{"formula": "clean (0001) surface of β-Si3N4", "case": "C atom (bonded to 4 F) of intact adsorbed CF4, adsorbate coverage of 0.67 per nm²", "xc": "HSE06 ΔSCF on r²SCAN+rVV10 geometries", "remark": "not checked against measurements; the surface is metastable, as it has a lower form; at best metastable, as a reacted form is lower; less sure, as electrons probably drifted into a level that the hole pulls down", "core-level C 1s binding-energy shift (relative to C bonded to 4 F in gaseous CF4) [eV]": -0.20}
{"formula": "TS1 for Zr–O cleavage by H3PO4 in the ZrO2 cluster model Zr(OH)3-OZr(OH)3 in aqueous solution", "case": "no further explicit waters, etchant at 1 mol/L, a path on which the metal first binds the new group; at this point: Zr-O forms", "xc": "B3LYP-D4/C-PCM", "Zr-O distance (bond to the leaving group) [Å]": 1.972, "magnitude of the imaginary frequency [cm-1]": 90, "Zr-O distance (forming bond) [Å]": 3.149, "angle between the forming bond and the bond to the leaving group [degrees]": 80}
{"formula": "amorphous gallium-zinc oxide (2:1 Ga:Zn)", "case": "O atom (bonded to 2 Ga and 1 Zn at 1.81 to 2.01 Å), defect-free, melt-quenched sample 3", "xc": "DFT (r2SCAN)", "remark": "such values missed their lab check; a learned potential made the glass", "quadrupole coupling C_Q of ¹⁷O [MHz]": 5.57, "field-gradient asymmetry η": 0.38}
{"formula": "PtAl2", "sg": "Fm-3m", "case": "Ta on Al's site, rich limits set by the pure elements or spontaneous vacancies, ignoring other compounds", "xc": "RPBE on r²SCAN geometries", "remark": "not checked against measurements", "solution energy (Pt-rich, Ta from bulk Ta) [eV]": 0.07, "solution energy (Al-rich, Ta from bulk Ta) [eV]": 1.39}
{"formula": "ZrB2", "sg": "P6/mmm", "case": "dissolved Mg, rich limits set by the pure elements or spontaneous vacancies, ignoring other compounds", "xc": "optB86b-vdW on r²SCAN geometries", "remark": "not checked against measurements; may not be converged with the cell's size; this route is in doubt", "equilibrium activation energy of diffusion as an interstitial, from its most stable site (Zr-rich) [eV]": 9.57, "equilibrium activation energy of diffusion as an interstitial, from its most stable site (B-rich) [eV]": 12.73}
{"formula": "clean GaAs(110)", "case": "reaction SbH3(g) → SbH2* + H* (dissociative adsorption; SbH2 goes to the Ga atom and H to the As atom) at two bonded surface atoms (bare Ga and bare As), 1.35 nm² cell", "xc": "rev-vdW-DF2//r²SCAN+rVV10", "remark": "r2SCAN+rVV10 missed its lab check on barriers", "activation barrier (from the adsorbed state) [eV]": 0.87, "transition-state energy (relative to the separated reactants) [eV]": 0.35, "reverse barrier [eV]": 0.66}
{"formula": "4H-SiC", "sg": "#186", "case": "N-on-C substitution adjacent to a Ti-on-Si substitution, 4H polytype, charge 0, spin 1/2, on the hexagonal site of C and the quasi-cubic site of Si, about Cs symmetry, nucleus: Si with 4 C at 1.83 to 1.90 Å, 3.11 Å from the atom with the most spin, mean of 2 alike", "xc": "hybrid DFT (HSE06)", "remark": "rough, as it's sensitive to the k-mesh; the isotropic part lacks core polarization", "principal ²⁹Si hyperfine value (smallest in size) [MHz]": -25.1, "principal ²⁹Si hyperfine value (middle in size) [MHz]": -25.6, "principal ²⁹Si hyperfine value (largest in size) [MHz]": -29.5}
{"formula": "gaseous Ga(SiMe3)Cl2", "case": "name: dichloro(trimethylsilyl)gallium", "xc": "CCSD(T)//ωB97X-D3(BJ)", "remark": "not checked against measurements", "vertical ionization energy [eV]": 9.73, "adiabatic ionization energy [eV]": 8.90, "vertical electron affinity [eV]": 0.29, "adiabatic electron affinity [eV]": 1.19, "anion vertical detachment energy [eV]": 2.24}
{"formula": "the reaction TiCpCl3* → TiCpCl2* + Cl* on Al-terminated γ-TiAl(110) precovered with 6.6 H per nm²", "case": "1.37 nm² cell", "xc": "rev-vdW-DF2", "remark": "this method missed its lab check on clean surfaces' barriers; the layer rearranges into a lower form than its reference; counts from the reactant's rearranged layer; the top may be too high, as its layer is in a higher form than the reactant's", "activation barrier from the adsorbed reactant [eV]": 0.11}
{"formula": "orthorhombic Al6Re", "sg": "#63", "case": "Re excess of 0.2 at.%", "xc": "RPBE + transition-state theory with r²SCAN vibrations", "remark": "the same calculation in r2SCAN missed its lab check on diffusion in compounds; a lower path may exist", "Arrhenius activation energy at 300 °C of the net-transport (not tracer) diffusivity of Al (along c) [eV]": 1.23, "log10 of the net-transport (not tracer) diffusivity of Al in cm²/s at 100 °C (along c)": -19.3, "log10 of the net-transport (not tracer) diffusivity of Al in cm²/s at 300 °C (along c)": -13.5, "log10 of the net-transport (not tracer) diffusivity of Al in cm²/s at 400 °C (along c)": -11.9}
{"formula": "cubic Cu", "sg": "#225", "case": "pair of substitutional Ta and P atoms on the Cu sublattice, periodic simulation cell of 108 sites", "xc": "DFT (r2SCAN)", "remark": "not checked against measurements; only an order of magnitude, with no vibrational entropy", "log10 of the equilibrium pairing constant (the pairs' concentration over the product of the lone atoms', all per host atom, in dilute solution at 100 °C)": 5.5, "log10 of the equilibrium pairing constant (the pairs' concentration over the product of the lone atoms', all per host atom, in dilute solution at 400 °C)": 3.5}
{"formula": "amorphous In-Ga oxide (In:Ga = 1:2)", "case": "O atom (bonded to 1 In and 2 Ga at 1.82 to 2.15 Å), defect-free, quenched sample 4", "xc": "HSE06 on r²SCAN geometries", "remark": "such values missed their lab check; a learned potential made the glass", "quadrupole coupling C_Q of ¹⁷O [MHz]": 5.13}
{"formula": "amorphous In-Ga-Zn oxide (In:Ga:Zn = 2:3:1)", "case": "In atom (with a share of the trapped electrons; neighbours O at 2.12, 2.19, 2.24 and 2.45 Å; nearest metal Zn at 2.67 Å; 4.18 Å from the defect) at interstitial H (charge -1; as a hydroxyl; nearest metals Ga at 2.3 Å, In at 2.8 Å, In at 2.8 Å, In at 2.9 Å and Ga at 2.9 Å)", "xc": "LAK ΔSCF on r²SCAN geometries", "remark": "not checked against measurements; a learned potential made the glass; metals trap two of the electrons, and in HSE06 such forms are almost never as stable as charge +1; includes a lasting rearrangement of the glass; without the cell's charged background, about 0.2 eV higher per unit of positive charge", "core-level In 3d binding-energy shift (relative to its element's mean in the defect-free film) [eV]": -0.01}
{"formula": "pristine Pt(111) surface", "case": "reaction O2 → O* + O* (dissociative adsorption), surface cell area 1.07 nm²", "xc": "transition-state theory on rev-vdW-DF2//r²SCAN+rVV10", "remark": "r2SCAN+rVV10 missed its lab check on barriers; its electronic state is in doubt", "log10 of the rate of crossing the barrier in s⁻¹ (from the gas at 1 Torr, per free site, 400 °C)": 4.7, "log10 of the rate constant of crossing the barrier in s⁻¹ (from the adsorbed state, 100 °C)": 8.7, "log10 of the rate constant of crossing the barrier in s⁻¹ (from the adsorbed state, 200 °C)": 9.7, "log10 of the rate constant of crossing the barrier in s⁻¹ (from the adsorbed state, 300 °C)": 10.4, "log10 of the rate constant of crossing the barrier in s⁻¹ (from the adsorbed state, 400 °C)": 10.9}
{"formula": "In2O3 in the amorphous state", "case": "In atom (bonded to 5 O; 3.96 Å from the defect) at an O vacancy holding one H (charge -1; as H on metal; the missing O was bonded to 4 In; nearest metals In at 1.9 Å, In at 2.2 Å, In at 2.4 Å, In at 2.4 Å and In at 3.4 Å)", "xc": "DFT (r2SCAN)", "remark": "not checked against measurements; a learned potential made the glass; it may ionize in a larger cell; metals trap two of the electrons, and in HSE06 such forms are almost never as stable as charge +1; includes a lasting rearrangement of the glass; without the cell's charged background, about 0.2 eV higher per unit of positive charge; with the core hole its sign may differ", "initial-state In 1s binding-energy shift (relative to its element's mean in the defect-free film) [eV]": -0.23, "initial-state In 1s binding-energy shift (relative to the same atom without the defect) [eV]": 0.01}
{"formula": "MoSi2", "sg": "I4/mmm", "case": "Cr migration by the interstitial mechanism", "xc": "RPBE on r²SCAN geometries", "remark": "not checked against measurements; may not be converged with the cell's size", "solution energy at the highest saddle (against bulk Cr) [eV]": 6.60}
{"formula": "amorphous indium-gallium oxide (1:5 In:Ga)", "case": "O atom (bonded to 2 In and 2 Ga at 1.96 to 2.35 Å), defect-free, melt-quenched sample 4", "xc": "HSE06 on r²SCAN geometries", "remark": "such values missed their lab check; a learned potential made the glass", "quadrupole coupling C_Q of ¹⁷O [MHz]": 3.40}
{"formula": "Al substituting for Si at the (112)[1-10] Σ3 symmetric tilt grain boundary in fluorite-type CoSi2", "case": "1 solute atom per 1.04 nm²", "xc": "DFT (r2SCAN)", "remark": "not checked against measurements; the fracture surfaces are metastable", "Rice-Wang change in the work of separation per solute atom (negative if embrittling) (solute at its most stable site on either fracture surface) [eV]": -0.01, "change in the work of separation per area (solute at its most stable site on either fracture surface) [J/m²]": 0.00, "free-surface segregation energy from a substitutional site in bulk CoSi2 (negative if bound) (solute at its most stable site on either fracture surface) [eV]": -0.59}
{"formula": "elementary step SiHI3* → SiI3* + H* on the Si-terminated ZrSi2(021) surface, axes c < a < b", "xc": "optB88-vdW//rev-vdW-DF2", "remark": "the same calculation in rev-vdW-DF2 missed its lab check; the path may rise further; only an estimate, as no saddle converged", "activation barrier from the adsorbed reactant [eV]": 0.09, "energy of the transition state relative to the gas-phase reactant [eV]": -0.76}
{"formula": "ZnSe", "case": "H at an interstitial site, net spin moment: 1 μB for charge 0, 0 μB for charge -1", "xc": "DD-r²SCAN", "remark": "one charge is never the lowest (negative U); one vibration describes it poorly; such barriers missed their lab check, and real ones can be far lower", "classical capture barrier from the configuration-coordinate curves (electron capture at charge 0) [eV]": 0.10, "Marcus capture barrier (electron capture at charge 0) [eV]": 0.05, "Marcus capture barrier (hole capture at charge -1) [eV]": 0.04}
{"formula": "ZrSiO4", "sg": "I41/amd", "case": "vacancy of O, charge +1, spin 1/2, about Cs symmetry, nucleus: Zr with 7 O at 2.08 to 2.23 Å, 3.13 Å from the atom with the most spin", "xc": "hybrid DFT (HSE06)", "remark": "this charge is never the stable one; the isotropic part is numerically unsure by about 3 MHz; the isotropic part lacks core polarization", "isotropic ⁹¹Zr hyperfine coupling a [MHz]": 6.46}
{"formula": "amorphous gallium-zinc oxide (5:1 Ga:Zn)", "case": "Zn atom (neighbours O at 1.89, 2.09 and 2.11 Å; H at 1.67 Å; nearest metal Ga at 2.70 Å; 1.67 Å from the defect) at an O vacancy holding one H (charge -1; as H on metal; the missing O was bonded to 2 Ga and 1 Zn; nearest metals Ga at 1.4 Å, Ga at 1.8 Å, Zn at 2.8 Å, Ga at 3.2 Å and Ga at 3.3 Å)", "xc": "LAK on r²SCAN geometries", "remark": "such values missed their lab check; a learned potential made the glass; metals trap two of the electrons", "quadrupole coupling C_Q of ⁶⁷Zn [MHz]": -26.8, "field-gradient asymmetry η": 0.24}
{"formula": "RhSi", "sg": "Pnma", "case": "Nb migration by the vacancy mechanism, on Rh's site, paired with a vacancy of Rh, axes b < a < c, rich limits set by the pure elements or spontaneous vacancies, ignoring other compounds", "xc": "RPBE on r²SCAN geometries", "remark": "the same calculation in r2SCAN missed its lab check; may not be converged with the cell's size; an upper bound; diffusion in real samples may be far faster", "activation energy of diffusion with equilibrium vacancies (Rh-rich) [eV]": 4.95, "activation energy of diffusion with equilibrium vacancies (Si-rich) [eV]": 3.37}
{"formula": "hexagonal Ti", "sg": "#194", "case": "Hf diffusing by the vacancy mechanism, substituting for Ti, as a complex with a vacant Ti site", "xc": "optB86b-vdW on r²SCAN geometries", "remark": "the same calculation in r2SCAN missed its lab check on differences between solutes; a structure wasn't relaxed in its final electronic state", "activation energy of diffusion with equilibrium vacancies [eV]": 2.61, "activation energy of diffusion at a fixed vacancy concentration [eV]": 0.43}
{"formula": "tetragonal (P42/nmc) ZrO2 with K on 6.25% of the cation sites and compensating vacancies on 4.69% of the O sites", "case": "stress-free, one quasi-random Zr30K2O61 cell", "xc": "DFT (LDA)", "remark": "not checked against measurements; the tetragonal cell is distorted, and is tetragonal only on average; nearer to cubic than to tetragonal", "shortest edge of the pseudocubic cell [Å]": 5.077, "middle edge of the pseudocubic cell [Å]": 5.079, "longest edge of the pseudocubic cell [Å]": 5.103}
{"formula": "the reaction AlH3(N(CH3)3)* → AlH2(N(CH3)3)* + H* on Al/Ni-terminated NiAl(110) precovered with 2.4 dmap per nm²", "case": "1.64 nm² cell, dmap: 1-dimethylamino-2-propoxide", "xc": "rev-vdW-DF2", "remark": "this method missed its lab check on clean surfaces' barriers; the layer has a lower arrangement that the search missed", "activation barrier from the adsorbed reactant [eV]": 0.10}
{"formula": "bare GaN(10-10) surface", "case": "C atom (in C2H5; bonded to 3 H and C; 2.7 Å above the adsorbate-free surface's top heavy atom) of reacted AlEt3 (split into C2H5Al (on Ga and N) and 2 × C2H5 (on Ga)), adsorbate coverage of 1.01 per nm²", "xc": "r²SCAN on r²SCAN+rVV10 geometries", "remark": "other products may be lower", "Bader charge of C (ground state) [e]": 0.01, "Bader charge of C (with the core hole, counting its charge) [e]": -1.12, "adsorbate's gain of Bader electrons with the core hole (which overstates the charge transfer)": 0.22}
{"formula": "orthorhombic TiSi", "sg": "#62", "case": "Cr diffusing by the vacancy mechanism, substituting for Ti, with an Ti vacancy partner, cell setting b < c < a", "xc": "optB86b-vdW on r²SCAN geometries", "remark": "not checked against measurements", "solute-vacancy binding energy (positive if they attract) [eV]": 0.25}
{"formula": "Ni2Al3", "sg": "P-3m1", "case": "Sn migration by the vacancy mechanism, on Al's site, paired with a vacancy of Al", "xc": "optB86b-vdW on r²SCAN geometries", "remark": "the same calculation in r2SCAN missed its lab check; an upper bound", "activation energy of diffusion at a fixed vacancy concentration [eV]": 0.52}
{"formula": "rutile TiO2", "case": "Ti monovacancy, net spin moment: 1 μB for charge -3, 0 μB for charge -4", "xc": "DFT (r2SCAN)", "remark": "one charge is never the lowest (negative U); one charge would lose its carrier to a band; depends on the cell's size; the host itself traps this carrier about as well; this method missed its lab check", "transition level above valence band (-3/-4) [eV]": -0.36, "transition level below conduction band (-3/-4) [eV]": 2.58}
{"formula": "hydroxylated hexagonal La2O3(0001), with 10.0 OH per nm²", "case": "reaction O-H* + HfCp(NMe2)3 → O-Hf(C5H5)(NMe2)2* + HNMe2 (first ligand exchange), 1.20 nm² surface cell", "xc": "r²SCAN+rVV10", "remark": "not checked against measurements; includes a rearrangement of the surface", "adsorption energy before reaction (negative if bound) [eV]": -1.45}
{"formula": "Zn2SnO4 (P4122) with Ce on 25% of the Sn sites (3.1×10²¹ cm⁻³)", "case": "periodic array of neutral dopants, at the undoped r2SCAN lattice, no spin-orbit coupling", "xc": "DFT (r2SCAN)", "remark": "not checked against measurements; other states lie between the host-like edges", "calculated gap between the doped cell's filled and empty bands (at the sampled k-points) [eV]": 2.216}